According to RPBE, C diffusion along the [11̄00] symmetric tilt boundary with a (112̄4) boundary plane in hcp Ru (remark: the same calculation in r2SCAN missed its lab check) has a C_i migration barrier, [11̄00] direction of 1.55 eV and a C_i migration barrier, [224̄3̄] direction of 1.25 eV. At the RPBE level, C interface diffusion at the Mo(110) ∥ TiN(111) CSL interface (Ti termination) (14:13 coincidence cell, rotation angle 0.8°, TiN strained by 0.2% and -2.7%) (remark: the same calculation in r2SCAN missed its lab check; an idealized interface) shows a C_i migration barrier, [1̄11] direction of 2.25 eV and a C_i migration barrier, [11̄2] direction of 2.25 eV. At the PBEsol level, C diffusion along the Σ11 (113)[1-10] symmetric tilt grain boundary in bcc Mo (remark: the same calculation in r2SCAN missed its lab check) shows a C_i migration barrier, [11̄0] direction of 2.00 eV and a C_i migration barrier, [332̄] direction of 4.38 eV. According to PBEsol, C diffusion along the coincidence interface of Ir(111) with N-terminated wurtzite AlN(000-1) (4:3 coincidence cell, rotation angle 30°, AlN strained by 1% and 1%) (remark: the same calculation in r2SCAN missed its lab check; an idealized interface) has a C_i migration barrier, [1̄01] direction of 1.11 eV and a C_i migration barrier, [12̄1] direction of 1.11 eV.